Computed values

When NdHf3S6 (C2/m) is calculated with r²SCAN+rVV10, the crystal density is 6.54 g cm⁻³, the decomposition energy (negative if stable) is 37 meV/atom and the D(EF) is 0.41 per eV per atom.
When rhombohedral Hg5Bi2 (No. 166) (start: r²SCAN) is calculated with G₀W₀@r²SCAN, the τe at 2 eV (G₀W₀) is 8.4 fs, the hot-electron inelastic mean free path at 2 eV calculated with G0W0 is 8.6 nm, the hot-hole lifetime at 2 eV (G0W0) is 7.6 fs, the hole IMFP at 2 eV (G0W0) is 6.7 nm and the hot-electron inelastic mean free path at 5 eV calculated with G0W0 is 2.7 nm.
When a (113)-oriented surface of tetragonal Ba4AgHgGeAs (No. 123) is calculated with r²SCAN+rVV10, the γ_surf is 0.73 J m⁻².
We ran r²SCAN+U on rhombohedral Ni4CoO8 (No. 166) and found that its cell volume per atom is 10.4 A^3/atom.
When cubic SiB4As3 (No. 215) is calculated with linear response in r²SCAN, the λe-ph is 0.41.
We ran DD-r²SCANH on orthorhombic scandium oxide (No. 38) and found that its lowest direct band-to-band transition energy minus band gap in DD-r2SCANH is 0.00 eV.
We ran r²SCAN+rVV10 on tetragonal zinc diarsenide (No. 92) (temperature: 300) and found that its lattice thermal conductivity along the most conductive direction at room temperature (BTE, r2SCAN) is 12.16 W/mK, its direction-averaged phonon thermal conductivity of the isotopically pure crystal at room temperature from the Boltzmann transport equation with r2SCAN is 11.41 W/mK, its four-phonon scattering fraction for heat-carrying modes at room temperature from the Boltzmann transport equation with r2SCAN is 7.0 %, its phonon mean-free-path at a normalised accumulated thermal conductivity of 0.5 at room temperature (Peierls–Boltzmann equation, r²SCAN) is 250.4 nm, its r2SCAN-BTE κl ∥ a at room temperature is 12.16 W/mK and its component of the lattice thermal conductivity tensor along b at room temperature (DFT-r2SCAN, BTE) is 12.16 W/mK.
When cubic nitrogen trifluoride (No. 205) is calculated with HSE06, the theoretical band gap is 8.96 eV.
When triclinic SmHgW2O8 (No. 2) is calculated with r²SCAN+rVV10, the cell volume per atom is 15.5 A^3/atom.
When a (100)-oriented surface of orthorhombic Be3AlPSe3 (No. 26) is calculated with r2SCAN, the γ_surf is 0.43 J m⁻².
We ran r2SCAN on trigonal DyHfN2I (No. 156) (remark: 4f levels left out) and found that its theoretical band gap is 1.53 eV.
We ran r2SCAN on hexagonal Pt2InBi (No. 187) and found that its heat of formation is -0.46 eV per atom.